Calculated properties

When Hf2N2Se (P-3m1, no. 164) is calculated with HSE06+BSE, the median energy of the optical transitions is 5.734 eV.

We ran MN12-L on the strontium niobium oxide SrNb2O6 (P-31m, no. 162) and found that its median energy of the optical transitions is 8.445 eV.

We ran vdW-DF2 on the lead copper indium sulfide PbCu3InS4 (Ama2, no. 40) and found that its median energy of the optical transitions is 3.447 eV.

We ran r²SCAN on Lu2ScAuO6 (P-1) (remark: doubtful: two programs disagree under PBEsol) and found that its median energy of the optical transitions is 7.797 eV.

When K2NiF4-type Ba2SnO4 (+2% strain applied along the [110] axis) is calculated with SCAN, the median energy of the optical transitions is 8.889 eV, the energy relative to the unstrained cell is 3.183 meV/atom and the uniaxial stress, positive in tension is 3.211 GPa.

We ran DD-PBE0 on Al4As3Sb (I212121) and found that its median energy of the optical transitions is 4.716 eV.

We ran HSE06+BSE on ScSiIO6 (P312, no. 149) and found that its median energy of the optical transitions is 5.747 eV.

When HfSiC2 (R3m, no. 160) (+2.25% strain applied along the [0001] axis) is calculated with GGA-PBEsol, the median energy of the optical transitions is 3.880 eV, the energy relative to the unstrained cell is 6.711 meV/atom and the uniaxial stress, positive in tension is 7.459 GPa.

We ran r²SCAN on ordered AgIn0.5Ga0.5O2 (P312, no. 149) and found that its median energy of the optical transitions is 5.534 eV and its energy relative to the P-3m1 order is -28.85 meV/atom.

We ran GGA-PBEsol on Bi2AlS4I (C2/m) and found that its median energy of the optical transitions is 3.769 eV.

We ran r²SCAN on SrPbGeSe4 (Ama2, no. 40) (+2.4% shear deformation between [100] and [010]) and found that its median energy of the optical transitions is 4.623 eV, its energy relative to the unstrained cell is 0.563 meV/atom and its shear stress is 0.261 GPa.

We ran GAM on Li2SrGeSe4 (I-42m, no. 121) (under 1 GPa pressure) and found that its median energy of the optical transitions is 5.486 eV.

We ran r²SCAN+D3(BJ) on BiSeI (P2_1/m, no. 11) and found that its median energy of the optical transitions is 3.913 eV.

We ran AM05 on cubic perovskite GeTiO3 and found that its median energy of the optical transitions is 4.478 eV.

When SnSeO5 (C2/c) is calculated with r²SCAN, the median energy of the optical transitions is 9.384 eV.

When CdGaSiN3 (Cc) is calculated with r²SCAN, the median energy of the optical transitions is 8.191 eV.

When ordered AgTe0.25Se0.25S1.5 (P1, no. 1) is calculated with GGA-PBEsol, the median energy of the optical transitions is 3.249 eV.

We ran GGA-PBEsol on AgAlO2 (P63/mmc) (+1.2% biaxial strain in the (11-20) plane) and found that its median energy of the optical transitions is 4.690 eV, its energy relative to the unstrained cell is 3.852 meV/atom and its mean in-plane stress, positive in tension is 4.890 GPa.

We ran r²SCAN on the zinc mercury telluride Zn5HgTe6 (P1, no. 1) and found that its median energy of the optical transitions is 3.502 eV.

We ran GGA-PBEsol on In3GaAl2As6 (Cm) (+2.4% biaxial strain in the (001) plane) and found that its median energy of the optical transitions is 3.201 eV, its energy relative to the unstrained cell is 9.144 meV/atom and its mean in-plane stress, positive in tension is 2.430 GPa.

When TlHgF3 (Pm-3m) is calculated with r²SCAN, the median energy of the optical transitions is 7.538 eV.

We ran r²SCAN on the magnesium silver fluoride MgAg2F8 (I422, no. 97) and found that its median energy of the optical transitions is 4.267 eV.

We ran MGGAC on Al3GaNPAs2 (Cm, no. 8) and found that its median energy of the optical transitions is 5.780 eV.

When the indium tin oxide InSnO3 (P-31m, no. 162) is calculated with HSE06+BSE, the median energy of the optical transitions is 5.467 eV.

We ran GGA-PBEsol on the magnesium gallium oxide Mg2Ga2O5 (P6_3/mmc, no. 194) (same cell size and shape as Mg2In2O5) and found that its median energy of the optical transitions is 6.509 eV.

We ran r²SCAN on CaGeS2 (Fd-3m, no. 227) and found that its median energy of the optical transitions is 4.724 eV.

When TiGeO4 (I-4, no. 82) is calculated with G0W0+BSE, the median energy of the optical transitions is 8.308 eV.

We ran r²SCAN on Zn5HgSe3Te3 (P3m1) (at 1 GPa) and found that its median energy of the optical transitions is 4.950 eV.

When CaMg3Ge8O20 (Pm, no. 6) is calculated with r²SCAN, the median energy of the optical transitions is 11.08 eV.

When ordered Ba0.25Sr0.75O2 (Pmm2, no. 25) is calculated with GGA-PBEsol, the median energy of the optical transitions is 9.351 eV.

We ran rMGGAC on CBrN (I4mm, no. 107) (under 2 GPa pressure) and found that its median energy of the optical transitions is 9.072 eV.

When the lanthanum yttrium oxide La7YO12 (Pm, no. 6) (under 12 GPa pressure) is calculated with GGA-PBEsol, the median energy of the optical transitions is 8.417 eV.